When Lu4Tm2S9 (space group P1) is calculated with r²SCAN, the average volume per atom is 24.1 Å^3/atom.

When La2PbI2 (space group R-3m) is calculated with HSE06, the computed direct band gap is 0.74 eV.